Computed values

At the DFT-r2SCAN level, ordered Ba0.25Sr0.25Ca0.5TiO3 in #139 (remark: doubtful: the cell and its end members may not have kept one structure) shows a mixing energy relative to BaCaTi2O6 and SrCaTi2O6 in the P4/mmm structure of 2.542 meV/atom.